Computed values

An O atom (bonded to 2 Ge at 1.75 to 1.87 Å with an angle of 106°; 2.2 Å from the defect's centre; 2.0 Å into the amorphous GeO2 from the interface) at interstitial H (charge -1; 0.1 Å into the amorphous GeO2 from the interface) in a stack of GeO₂ layer on the (001) surface of germanium was studied in PBEsol ΔSCF on HSE06 geometries (remark: atoms' shifts narrowly missed their lab check; one small model of the interface; includes a wider rearrangement of the stack; atoms move off their sites), where its O 1s CLS vs. mean BE inside defect-free a-GeO₂ equals -1.62 eV, its O 1s ΔBE (initial-state part, ref. mean BE inside a-GeO₂ without the defect) equals -1.10 eV and its O 1s binding energy shift arising from final-state effects, relative to the average line inside the amorphous GeO₂ in the absence of the defect equals -0.52 eV.
Within r2SCAN, a N_C-Mg_Si pair in 4H-SiC (in its lowest form at each charge) (remark: not checked against measurements) is found to have a charge-state transition level (+1/0) referenced to the VBM of 0.05 eV, a ∂(ε(+1/0) − E_VBM)/∂P of 0 meV/GPa and a d[EC − ε(+1/0)]/dP of 3 meV/GPa.
Al(CH₃)₂F* dissociation into Al(CH₃)F* and CH₃* on Pt(111) was studied in harmonic transition-state theory on r²SCAN+rVV10//rev-vdW-DF2 (remark: the same calculation in rev-vdW-DF2 missed its lab check on barriers; further bonds break past the saddle), where its log10 of the probability of reaction per surface impingement from the gas at 300 °C equals 0.0.
Within ωB97M-V//r²SCAN+rVV10, the reaction Fe* + F* + Hhfac(g) → Fe(hfac)* + HF(g) at a top Fe atom (originally bonded to 5 F) on fivefold site on the (011̄2) surface of FeF₃ (1.33 nm² cell) (remark: not checked against measurements) is found to have a ligand-uptake reaction energy of -0.90 eV.
Within r²SCAN on r²SCAN+rVV10 geometries, Re-doped 2H-WSe₂ (P63/mmc) with 3.12% of W sites substituted (5.0×10²⁰ cm⁻³) (bulk layered crystal, periodic array of neutral dopants, at the undoped r2SCAN+rVV10 lattice, site symmetry mm2, no spin-orbit coupling) (remark: not checked against measurements; another form is close in energy, and other methods may prefer it; the conduction band edge is ill-defined) is found to have a doping-induced shift of the lowest sublevel of the split conduction band edge (majority spin) of -0.382 eV, a spectral weight of the lowest level arising from conduction-band-edge splitting in the majority-spin channel of 19 %, a majority-spin energy shift due to doping of the second-lowest-lying level of the split conduction band bottom of 0.012 eV, a w2 of the split conduction band minimum (majority spin) of 46 %, a doping-induced shift of the third-lowest level into which the conduction band edge splits, majority spin of 0.110 eV and a spectral weight of the third-lowest level into which the conduction band edge splits, majority spin of 33 %.
The point defect Cu_Mo in 2H-MoSe₂ was studied in r²SCAN+rVV10 with HSE06 band edges (remark: less sure for a partly filled d or f shell; a charge may not be stable; this method missed its lab check), where its charge-state transition level (+1/0) referenced to the VBM equals 0.08 eV and its charge-state transition level (+1/0) under the CBM equals 1.31 eV.
NH₃* → NH₂* + H* on Ir(211) already carrying 1.8 × 10¹⁴ CH₂CHCH₂/cm² (1.09 nm² cell) was studied in harmonic transition-state theory on optB88-vdW//rev-vdW-DF2 (remark: the same calculation in rev-vdW-DF2 missed its lab check on clean surfaces' barriers; any barrier to entering the layer is left out), where its log10(sr) at 300 °C, with sr the reactive sticking coefficient without blocking by the layer equals -0.4.
An N atom (in C6H14N; bonded to 2 C, and to Ga of the surface) of the adsorbed product of the step SiH3(NiPr2) → SiH3* + NiPr2* on clean GaAs(110) slab (coverage 0.74 per nm²) was studied in PBEsol ΔSCF on r²SCAN+rVV10 geometries (remark: not checked against measurements; the product may have lower forms), where its N 1s binding energy shift relative to N bonded to 2 C and Si in gas-phase SiH₃(NiPr₂) equals -1.84 eV.
Within HSE06, Fe on Mg's site in Mg3CdTe4 (P-43m) (an ordered alloy) (remark: this method missed its lab check on levels) is found to have a zero-phonon transition energy for electron capture by the q = +1 defect of 2.49 eV, a relaxation energy E_rel (electron capture, initial charge +1) of 0.27 eV, a mean phonon energy Eph for capture of an electron by the +1 charge state of 23 meV, a lower bound to the Huang-Rhys S factor for electron capture at a centre in charge state +1 of 11.4, a classical electron capture barrier ΔEb (initial charge +1) of 4.63 eV and a vertical emission energy for radiative electron capture by the +1 state of 2.22 eV.
Within r²SCAN ΔSCF on HSE06 geometries, a Hf atom (bonded to 1 H at 1.91 Å and 6 O at 2.04 to 2.19 Å; bonded to the added H; 3.3 Å into the amorphous HfO2 from the interface) at interstitial H (charge -1; 3.5 Å into the amorphous HfO2 from the interface) in a stack of a-HfO₂ on a-Al₂O₃ (remark: atoms' shifts narrowly missed their lab check; one small model of the interface; includes a wider rearrangement of the stack; the frozen core made Hf's shifts 21% too large in test molecules) is found to have a Hf 4f CLS vs. mean BE inside defect-free a-HfO₂ of -0.55 eV.
A Ca_Al-C_Al pair in α-Al₂O₃ (charge -2, atom: Ca with 6 O at 2.07 to 2.36 Å and 1 C at 2.79 Å, part of the defect) was studied in PBEsol ΔSCF on r²SCAN geometries (remark: such values missed their lab check, which had only other elements), where its Ca 2p binding energy minus that of calcium substituting for aluminum in charge state -1 equals 0.18 eV.
Within HSE06 on r²SCAN+rVV10 geometries, an α-In₂Se₃-type monolayer of GaInSSe₂ with Se-Ga-S-In-Se stacking from the bottom (the polar form is the one with its fourfold metal below, in the reversed form with its fourfold metal above, on the polar form's lattice) (remark: not checked against measurements) is found to have a valence-band maximum (VBM) aligned to the vacuum above the slab (at a fraction 0.33 of the Γ→M line) of -5.857 eV and a zone-center conduction-band minimum (CBM) measured from the upper-surface vacuum level of -3.595 eV.
Within r2SCAN, an O atom (bonded to 4 In; 3.64 Å from the defect) at interstitial H (charge -1; as a hydroxyl; nearest metals In at 2.4 Å, In at 2.5 Å, In at 2.7 Å, In at 2.9 Å and In at 2.9 Å) in glassy In₂O₃ (remark: not checked against measurements; a learned potential made the glass; it may ionize in a larger cell; metals trap two of the electrons, and in HSE06 such forms are almost never as stable as charge +1; includes a lasting rearrangement of the glass; without the cell's charged background, about 0.2 eV higher per unit of positive charge; with the core hole its sign may differ) is found to have a ΔEB(O 1s, initial state) with respect to the pristine-film O average of 0.51 eV and an initial-state oxygen 1s core-electron binding energy minus that of the same atom without the defect of 0.24 eV.
The point defect Nb_Ge in rutile GeO₂ (No. 136) (net spin 0 μB at charge +1 and 1 μB at charge 0) was studied in DD-r²SCAN (remark: such barriers missed their lab check, and real ones can be far lower), where its Eb,n (classical, CC diagram, q = +1 before capture) equals 0.17 eV, its electron capture barrier from Marcus theory (initial charge state +1) equals 0.17 eV, its hole capture barrier Eb (classical, CCD, initial charge state q = 0) equals 1.92 eV and its Marcus barrier for hole capture in charge state 0 equals 1.82 eV.
An O atom (bonded to 3 Si at 1.75 to 1.85 Å; 4.2 Å from the defect's centre; 0.6 Å into the amorphous SiO2 from the interface) at an O vacancy (charge +2; 1.7 Å into the amorphous SiO2 from the interface) in a stack of SiO₂-covered 4H-SiC(112̄0) was studied in r²SCAN ΔSCF on HSE06 geometries (remark: atoms' shifts narrowly missed their lab check; one small model of the interface; a bond of the stack has broken), where its O 1s core-level shift relative to the same atom in the defect-free structure equals 2.50 eV.
Within r²SCAN on r²SCAN+rVV10 geometries, a surface Si atom (bonded to 3 N, and to O of the adsorbate; 1.3 Å below the adsorbate-free surface's top heavy atom) beside adsorbed atomic O on β-Si₃N₄(101̄0) surface with 4.5 NH₂ and 4.5 NH groups per nm² (coverage 0.76 per nm²) (remark: at best metastable, as a reacted form is lower; a bond of the surface opens) is found to have a ground-state partial charge on Si from Bader analysis of 3.10 e and a Bader charge on core-ionised Si, counting the hole's positive charge of 3.12 e.
one Re atom on suspended single-layer 1H-WSe₂ with one O substituting for Se on the upper side was studied in HSE06+rVV10 on r²SCAN+rVV10 geometries (remark: not checked against measurements; a trap on the path costs more to leave; leaving the opening costs more; this method shows no barrier at that structure), where its through-sheet diffusion barrier from above, starting at the landing site equals -0.16 eV.
AlF₂I on Al-terminated Ni₂Al₃(101̄1) was studied in rev-vdW-DF2, where its ZPE change on adsorption equals 0.01 eV, its sum of net atomic Bader charges over the adsorbate equals -1.31 e, its work function change upon adsorption at one adsorbate per 1.21 nm² equals 0.76 eV and its highest-frequency harmonic mode of the adsorbate equals 796 cm⁻¹.
Within r²SCAN molecular dynamics, the recoil ejection of Ti from the surface of initially bare TiN(100), then modified (added O: 22.4 per nm²) (kick along the outward normal to the Ti atom, which has 5 Ti-O bonds to the surface and lies 2.15 Å below the highest atom, 0.71 nm² cell at 0 K, one trajectory after a recoil of 14.77 eV) is found to have a sphere-integrated magnetic moment on the Ti after 7.18 fs of 0.00 Bohr magnetons, a sphere-integrated magnetic moment on the Ti after 15.03 fs of 0.85 Bohr magnetons, a sphere-integrated magnetic moment on the Ti after 22 fs of 1.33 Bohr magnetons, a sphere-integrated magnetic moment on the Ti after 31.2 fs of 1.71 Bohr magnetons, a sphere-integrated magnetic moment on the Ti after 41.99 fs of 1.87 Bohr magnetons and a sphere-integrated magnetic moment on the Ti after 53.05 fs of 2.10 Bohr magnetons.
Within r²SCAN on r²SCAN+rVV10 geometries, a surface Mo atom (bonded to 10 Mo, and to Ti and I of the adsorbate; level with the adsorbate-free surface's top heavy atom; one of 4 alike) beside reacted TiI4 (split into I3Ti (on Mo) and I (on Mo)) on clean (110) surface of molybdenum (coverage 0.89 per nm²) (remark: other products may be lower) is found to have a ground-state partial charge on Mo from Bader analysis of -0.01 e, a Bader charge on core-ionised Mo, counting the hole's positive charge of -0.46 e and a spread of initial-state Mo 3d5/2 binding-energy shifts over like sites (maximum minus minimum) of 0.26 eV.
antipolar orthorhombic (Pbca) Hf0.5Zr0.5O2 with Sc on 3.12% of the cation sites and F on 1.56% of the anion sites (stress-free, one quasi-random Zr16Hf15ScO63F cell) was studied in r²SCAN+rVV10 (remark: not checked against measurements), where its shortest lattice parameter of the pseudocubic cell equals 5.012 Å, its median of the three pseudocubic lattice parameters equals 5.069 Å and its longest cell edge in the pseudocubic setting equals 5.238 Å.
Within PBE0-D3(BJ)/SMD//B3LYP-D4, the breaking of the Si–H bond in SiH₂(OH)-H by aqueous HF₂⁻ (3 further explicit waters, etchant at 1 mol/L, associative path) (remark: this method missed its lab check; the change with temperature is unreliable) is found to have a lg(k/s⁻¹) per bond from Eyring theory at 80 °C and c(etchant) = 1 mol/L of 4.1.
Interstitial O in NbB2 (P6/mmm) (most stable site, O next to 2 B, O taken from O2 gas) was studied in PBEsol on rescaled r²SCAN geometries (remark: not checked against measurements; the real crystal is probably full of vacancies, unlike this ideal one), where its solution energy E_sol excluding zero-point energy equals 1.84 eV and its solution energy with zero-point vibrational energy (ZPVE) evaluated at the r2SCAN level equals 1.92 eV.
Within LDA, C-alloyed BaTiO₃ perovskite with 1 C on the Ti sublattice per 8 formula units (stress-free, space group R3m, pseudocubic axes a ≤ b ≤ c) (remark: not checked against measurements; functionals give different forms of the perovskite cell; the cell is polar, so this may be a frozen ferroelectric's response; includes local shifts around the defects) is found to have an ionic polarisation using formal charges of 35.2 μC cm⁻².